Simulation summary

With r2SCAN with half a core hole, we obtain for an O atom (neighbours In at 2.06 Å (which has 5 O), In at 2.07 Å (5 O), In at 2.23 Å (6 O)) in underdense amorphous InGaZnO₄ of density 5.53 g/cm³ (defect-free, melt-quenched sample 7, broadened by 1 eV, energy scale aligned to the experimental peak of ZnO) (remark: not checked against measurements; a learned potential made the glass) an oxygen K-edge photoabsorption cross section at peak 1 of 2 of 1.15 Mb and a X-ray absorption cross-section σ at the 2nd of 2 O K-edge peaks of 0.93 Mb.